Task: estimate the HSE03 result for ZnHg4CdSe6 in No. 8 (on the lattice of CdHg4ZnS6).
Answer: calculated smallest direct gap 1.030 eV

Q: What does r2SCAN+rVV10 give for AlBN2 in Cm (-0.5% biaxial strain in the (001) plane)?
A: The calculated smallest direct gap is 3.287 eV.